According to r²SCAN ΔSCF on r²SCAN+rVV10 geometries, a surface Ru atom (bonded to 6 Al and 4 Ru, and to N of the adsorbate; 0.2 Å above the adsorbate-free surface's top heavy atom) beside intact adsorbed MeNH2 on bare RuAl(110) (coverage 1.00 per nm²) (remark: its lab check passed, but had no case like this) has a XPS chemical shift of Ru 3d5/2 from the substrate component of 0.24 eV, a Ru 3d5/2 CLS in the initial-state approximation, relative to the substrate peak of 0.37 eV and a Ru 3d5/2 XPS shift due to final-state effects, measured from the substrate's own peak of -0.13 eV.